First-principles data

When the reaction O-H* + MoO2Cl2 → O-MoO2Cl* + HCl (first ligand exchange) on anatase TiO2(001) with a terminal hydroxyl coverage of 4.7 OH/nm² (surface cell area 1.28 nm²) is calculated with r²SCAN+rVV10, the ΔZPE of the transition state relative to the separated reactants is 0.02 eV and the change in zero-point energy from the separated reactants to the separated products is -0.09 eV.
When the point defect B_i in monoclinic HfO2 (spin-polarized, total moment 0 μB at charge state -1 and 1 μB at charge state -2) is calculated with HISS + one-dimensional multiphonon theory with HSE06 coupling (remark: one charge is never the lowest (negative U); such values missed their lab check badly, and real capture can be far faster), the direct MPE electron capture cross section at 300 K (initial charge -1) is 2.6e-18 cm².
When a vacancy of S in free-standing monolayer MoSSe (Janus 2H) is calculated with DFT-HSE06 (remark: such values missed their lab check), the (0/−) thermodynamic transition level above the valence band edge is 1.66 eV, the (0/−) thermodynamic transition level below the conduction band edge is 0.45 eV and the (0/-1) transition level referenced to vacuum is -4.41 eV.
When the gas-phase dissociation YCl3(NH3) → YCl3 + NH3 is calculated with CCSD(T)//ωB97X-D3(BJ) (remark: not checked against measurements), the ΔE_diss(0 K) is 1.50 eV.
We ran transition-state theory on ωB97M-V//r²SCAN+rVV10 on the ligand transfer F* + TiCl4 → Cl* + TiFCl3, which hands Cl to a top Al atom (originally bonded to 2 O and 2 F) on amorphous-phase Al2O3, θ(F) = 7.2 nm⁻² (surface unit cell of 1.11 nm²) (remark: r2SCAN+rVV10 missed its lab check on barriers; a higher saddle may lie on the way; a lower path may exist; much of the barrier may be the way back from a partly reacted state; one patch of a glass that a learned potential made; the products lie above the transition state; the surface is metastable, as it has a lower form) and found that its log10 of the rate per empty site in s⁻¹ for gas-phase reactant at 1 Torr crossing the barrier at 150 °C is 1.8, its log10 of the rate per empty site in s⁻¹ for gas-phase reactant at 1 Torr crossing the barrier at 250 °C is 1.5, its log10 of the rate per empty site in s⁻¹ for gas-phase reactant at 1 Torr crossing the barrier at 350 °C is 1.3, its log10 of the rate coefficient in s⁻¹ for crossing the activation barrier from the adsorbed state, 150 °C is 3.8, its log10 of the rate coefficient in s⁻¹ for crossing the activation barrier from the adsorbed state, 250 °C is 5.7 and its log10 of the rate coefficient in s⁻¹ for crossing the activation barrier from the adsorbed state, 350 °C is 6.9.
We ran r²SCAN+rVV10 on one H2 molecule in InGaZnO4 in the amorphous state (at one cell's bottleneck, in a ring of 1 Ga, 1 In, 2 Zn and 4 O atoms, centred 2 Å from the nearest atom of the undisturbed glass, closest contact H to Zn 1.97 Å, at the transition state) (remark: a learned potential made the glass; bonds of the glass change; for the intact gas, which may also react with the glass) and found that its highest harmonic frequency from the guest-only partial Hessian is 4120 cm-1, its 2nd highest guest harmonic frequency in the frozen-host approximation is 940 cm-1, its ω_harm of the guest (3rd highest mode, fixed host) is 770 cm-1, its 4th highest harmonic frequency from the guest-only partial Hessian is 710 cm-1 and its 5th highest harmonic frequency from the guest-only partial Hessian is 510 cm-1.
We ran r²SCAN with HSE06 band edges on the point defect Sn_Nb in B-Nb2O5 (best-case growth conditions for incorporation, μ_Sn = -3.41 eV and μ_Nb = -7.36 eV with the elemental standard states as zero) (remark: not checked against measurements) and found that its formation energy (charge +1, Fermi level at VBM) is 1.71 eV, its formation energy (charge -1, Fermi level at VBM) is 3.15 eV and its ΔH_f (E_F = E_VBM + E_g/2) is 1.12 eV.
When the reaction Mo(CO)6 → Mo(CO)5* + CO at a full inhibitor layer of 1,2,4-triazole (bound by triazole + OH* → C2H2N3* + H2O; 3.4 per nm²) on a-SiO2 slab with 4.1 surface OH per nm² (1.45 nm² surface unit cell) is calculated with rev-vdW-DF2//r²SCAN+rVV10 (remark: not checked against measurements; one patch of a glass that a learned potential made; the slab has a lower form), the ΔE_TS (vs. separated reactants) is 1.32 eV, the reaction barrier from the adsorbed state is 1.81 eV, the TS energy on the inhibited surface relative to that on the uninhibited surface, each at its best site is 0.80 eV, the ΔE, separated reactants → adsorbed products is 1.09 eV and the reaction energy between isolated reactants and isolated products is 1.24 eV.
When the reaction [C2H5O]* + MoOCl4 → Cl* + [C2H5O]MoOCl3 at a full inhibitor layer of ethanol (bound by EtOH → C2H5O* + ½ H2; 6.7 per nm²) on clean TiN(100) (cell footprint 1.78 nm², gas pressure set to 10 Pa) is calculated with transition-state theory on optB88-vdW//r²SCAN+rVV10 (remark: not checked against measurements; each molecule is taken to wait as the bound ion; from a constrained structure, not a true saddle; the adsorbed precursor is ionized, so this holds only at about one per cell; with estimated vibrations), the log10 of the site-normalized net reaction rate in s⁻¹ at 250 °C, with competing channels neglected is -10.5, the log10 of the site-normalized net reaction rate in s⁻¹ at 400 °C, with competing channels neglected is -6.8 and the log10 of the site-normalized net reaction rate in s⁻¹ at 550 °C, with competing channels neglected is -5.8.
When the reaction RuCp2* → Ru(Cp)* + (Cp)* on Ru(0001) precovered with 10.1 O per nm² (1.59 nm² surface supercell) is calculated with rev-vdW-DF2 (remark: DFT didn't follow the whole path), the d_TS(Ru-C), breaking bond is 3.06 Å, the magnitude of the imaginary frequency at the transition state in the rigid-slab approximation is 73 cm-1, the transition-state net Bader charge of the adsorbate is 1.06 e and the change in forward activation energy on including zero-point energy is -0.09 eV.
When the reaction N2* → 2 N* on Si-terminated tetragonal MoSi2(112) precovered with 9.7 N per nm² (1.24 nm² cell) is calculated with harmonic transition-state theory on rev-vdW-DF2 (remark: this method missed its lab check on clean surfaces' barriers; the surface itself rearranges; the layer has a lower arrangement that the search missed; may include a further rebuilding of the surface), the log10 of the forward rate constant in s⁻¹ at 200 °C is 0.5, the log10 of the forward rate constant in s⁻¹ at 300 °C is 1.9 and the log10 of the forward rate constant in s⁻¹ at 400 °C is 2.9.
When ion-pair dissociation of gaseous P(SH) into P⁺ and SH⁻ by electron impact is calculated with ωB97M-V//ωB97X-D3(BJ) (remark: not checked against measurements; a ground state's spin is unsure), the thermochemical reaction threshold ΔE(0 K) is 10.77 eV.
When a regular Zn-O bond near the interface of amorphous SiO2 on amorphous InGaZnO4 (0.6 Å into the amorphous SiO2 from interface 1, total charge 0, reaction: Zn-O + H2 → Zn-H + H-O) is calculated with DFT-HSE06 (remark: one path at one site in one model; the bonds that change differ from those named; not checked against measurements), the E_a (forward) is 2.44 eV, the back-reaction barrier, E_b,rev is 0.38 eV and the energy of the final state relative to the initial state is 2.06 eV.
When one W adatom on free-standing monolayer 1H-MoS2 carrying a columnar O double substitution of S is calculated with RPBE on r²SCAN+rVV10 geometries (remark: the same calculation in r2SCAN+rVV10 missed its lab check; a lower state that displaces an atom of the sheet isn't counted), the E_ads at the most favorable site, referenced to the isolated atom, positive for binding is 3.88 eV and the most favorable site energy, adatom on the perfect sheet as reference is -2.57 eV.
We ran DFT-r2SCAN on P on O's site at the I1 stacking fault on (0001) in zinc oxide ZnO [P63mc] (net charge -1 e) and found that its Q_Bader(P), site nearest the fault plane is -0.98 e, its distance between phosphorus and its closest atom, for P on the site nearest the fault plane is 2.206 Å, its Bader charge of P far from the fault is -0.99 e and its shortest bond length of P in the bulk-like region away from the fault is 2.206 Å.
We ran PBEsol + non-self-consistent spin-orbit coupling on rescaled r²SCAN geometries on a free-standing 1.09 nm thick (112) film of NbP [I41md] (10 atomic layers, unlike faces with the top one Nb-terminated, 300 K, current along [1-10]) (remark: not checked against measurements; functionals differ widely on its moments) and found that its width-normalized ballistic conductance is 3.68 G₀/nm, its area-normalized ballistic conductance is 0.263 ×10¹⁵ S/m², its Sharvin conductance per unit area relative to the bulk value is 4.08 and its electrical conductivity normalized to the bulk value for the same constant relaxation time is 2.07.
We ran ωB97X-D3(BJ) on the gas-phase insertion reaction of SiCl2 with Al(CH3)2Cl giving Al(SiCl3)(CH3)2 and found that its separation in the product of the aluminum and chlorine atoms whose bond was cleaved is 3.76 Å, its Mayer bond index for the cleaved Al-Cl bond in the product is 0.04, its new Al–Si bond length in the product is 2.44 Å, its Al–Si Mayer bond order in the product (new bond) is 0.79, its new Si–Cl bond length in the product is 2.06 Å and its Si–Cl Mayer bond order in the product (new bond) is 1.15.
When a pair of neutral Ne and Pb atoms in vacuum (pair energy minus the sum of the isolated-atom energies, lowest state found) is calculated with scalar-relativistic LDA (remark: not checked against measurements; lacks spin-orbit coupling, which matters here), the pair interaction energy at an interatomic distance of 0.9 Å is 165.2 eV, the pair interaction energy at an interatomic distance of 1 Å is 106.4 eV, the pair interaction energy at an interatomic distance of 1.1 Å is 67.71 eV, the pair interaction energy at an interatomic distance of 1.2 Å is 43.05 eV, the pair interaction energy at an interatomic distance of 1.3 Å is 27.45 eV and the pair interaction energy at an interatomic distance of 1.4 Å is 17.57 eV.
We ran scalar-relativistic LDA on a pair of neutral O and Ge atoms in vacuum (lowest electronic state found, classical scattering, repulsive part of the potential, vs. center-of-mass energy) (remark: not checked against measurements) and found that its momentum-transfer cross section at 100 eV is 2.37 Å², its momentum-transfer cross section at 300 eV is 1.39 Å², its momentum-transfer cross section at 1000 eV is 0.654 Å² and its momentum-transfer cross section at 3000 eV is 0.295 Å².
When barium-doped Hf0.5Zr0.5O2 in the polar Pca2_1 phase, Ba on 6.25% of cation sites with compensating V_O on 3.12% of O sites ((001) layer strained biaxially by -2%, random alloy modelled by a single Hf15Zr15Ba2O62 SQS, no domain walls, long axis as 1 and polarization direction as 3, fluorite taken as the nonpolar reference) is calculated with DFT-r2SCAN (remark: not checked against measurements; functionals disagree widely), the effective piezoelectric coefficient d33,f of a clamped film along the film normal is -2.37 pm/V.
When the reaction Si-H + H2 → Si-H + H2 of one molecule with one Si-H bond in a-SiCN:H with 39 at.% H (modeled as Si36N22C28H54) (for one reaction site picked to give a low-energy transition state, where H bonded to 1 Si is displaced from Si bonded to 1 H, 2 N and 1 C, breaking a 1.49 Å bond) is calculated with PBE0-D3(BJ) on r²SCAN+rVV10 geometries (remark: not checked against measurements; the glass is a bond-switching model), the reactant complex energy with respect to the isolated molecule and the empty glass is -0.14 eV.
When one impact of a neutral 6.8 eV Xe atom on clean Pt(111) (θ_i = 30° from the normal, impact parameters b_1 = 2.00 Å and b_2 = 1.15 Å (both top-layer Pt), T_s = 0 K, depth = 0 at the topmost host atom, negative above) is calculated with r²SCAN molecular dynamics (remark: one trajectory, not a mean), the E_k(slab) after 1.3 fs is 0.00 eV, the E_k(slab) after 24 fs is 0.00 eV, the E_k(slab) after 44.4 fs is 0.00 eV, the E_k(slab) after 64.9 fs is 0.00 eV, the E_k(slab) after 86.4 fs is 0.06 eV and the E_k(slab) after 118.7 fs is 1.31 eV.
We ran DFT-r2SCAN on wurtzite AlN with Ga on 12.5% of the cation sites and Gd on 12.5% of the cation sites (stress-free, one quasi-random Al36Ga6Gd6N48 cell) (remark: the same calculation in r2SCAN+rVV10 missed its lab check) and found that its basal-plane high-frequency permittivity ε_∞,11, 3 ∥ c is 4.84 and its out-of-plane optical dielectric constant (parallel to c) is 4.96.
When a pair of neutral Cu and Kr atoms in vacuum (pair potential normalized to the Coulomb repulsion of the bare nuclei, lowest electronic state obtained) is calculated with scalar-relativistic r²SCAN (remark: not checked against measurements), the screening function of the repulsive pair potential at 1.2 Å is 0.00351, the screening function of the repulsive pair potential at 1.3 Å is 0.00244, the screening function of the repulsive pair potential at 1.4 Å is 0.00168, the screening function of the repulsive pair potential at 1.5 Å is 0.00114, the screening function of the repulsive pair potential at 1.6 Å is 0.000764 and the screening function of the repulsive pair potential at 1.8 Å is 0.000329.